Computed values

| Crystal | Space group | Method | Shear modulus (Hill average) [GPa] | Young's modulus (Hill average) [GPa] | Poisson's ratio (Hill average) | Longitudinal speed of sound in a polycrystal [km/s] | Transverse speed of sound in a polycrystal [km/s] | Elastic Debye temperature [K] |
|---|---|---|---|---|---|---|---|---|
| mercury aluminum tungsten oxide (HgAlW2O8) | C2/c, No. 15 | PET-MAD-S 1.6 (machine-learned potential) | 51.77 | 128.2 | 0.238 | 4.177 | 2.450 | 357.2 |